When a substitutional Ni impurity at the Co site in orthorhombic Fe3Co [Pmma] (with 25% nickel) is calculated with PBE, the density of states within about 0.4 eV of the Fermi level is 0.738 states/eV per atom, the spin polarisation near the Fermi level is -21.08 %, the net spin moment of the cell is 36.3 μB and the largest spin moment on one atom is 2.731 μB.